DFT-PBEsol run on Rh2Ir (R-3m), wavelength: 633, thickness: 10 finished: spectrally averaged (400–700 nm) volume-normalised absorption of a small nanosphere in water = 6.6 μm² per μm³, spectrally averaged (700–1350 nm) volume-normalised absorption of a small nanosphere in water = 1.7 μm² per μm³, imaginary part of the interband dielectric function averaged over 800–2500 nm = 92.1
DFT-r2SCAN run on cubic Ir6 Ru1 V1 (#221), wavelength: 633, thickness: 10 finished: spectrally averaged (400–700 nm) volume-normalised absorption of a small nanosphere in water = 6.7 μm² per μm³, spectrally averaged (700–1350 nm) volume-normalised absorption of a small nanosphere in water = 2.6 μm² per μm³, imaginary part of the interband dielectric function averaged over 800–2500 nm = 78.5